RPA@r2SCAN gives hexagonal ZrSSe in P63mc, hexagonal an energy per atom referenced to the P3m1 structure of 2.13 meV/atom. hybrid DFT (HSE06) predicts that rhombohedral AgGaS2 in R-3m, rhombohedral (remark: doubtful: it includes the strain energy of another functional's geometry) has an energy per atom referenced to the P3m1 structure of -6.97 meV/atom.